- CsCuF3 [P4/mbm], (100) surface, 6.4 Å film: GGA-PBEsol (remark: doubtful) E<sub>surf</sub> 0.23 J m⁻²
- MnSn<sub>4</sub>Te<sub>5</sub> (110) [I4, no. 79], thickness t = 6.9 Å: r2SCAN+rVV10 (remark: not the ground state) electron affinity χ 3.56 eV